DFT results

r2SCAN meta-GGA run on Ga3AlP4 in P-43m, Ba on Ga's site, an ordered alloy finished: distance from the Ba atom to its nearest neighbour, P (charge +1) = 2.78 Å, displacement of the Ba atom from the lattice site (charge +1) = 0.90 Å, distance from the Ba atom to its nearest neighbour, P (charge 0) = 2.85 Å, displacement of the Ba atom from the lattice site (charge 0) = 0.79 Å, distance from the Ba atom to its nearest neighbour, P (charge -1) = 2.89 Å, displacement of the Ba atom from the lattice site (charge -1) = 0.53 Å